[r2SCAN+rVV10] YInSe3 in Pnma: volume = 26.0 Å³/atom
[r2SCAN+rVV10] CdIn4Sb4Se in Cm: volume = 33.4 Å³/atom
[r2SCAN+rVV10] MnAs2O6 in P-31m: volume = 10.3 Å³/atom
[hybrid DFT (HSE06)] Ag2ZnSnS4 in I-4: volume = 23.3 Å³/atom
[DFT (r2SCAN)] Nb3Mo in Fm-3m, cubic: volume = 17.3 Å³/atom
[DFT (r2SCAN)] Li3Cu8 in P-1, triclinic: volume = 11.8 Å³/atom
[DFT (r2SCAN)] Sc8OsAu2 in C2/m, monoclinic: volume = 21.1 Å³/atom
[DFT (r2SCAN)] Ba5In4Bi5 in P4nc, tetragonal: volume = 37.2 Å³/atom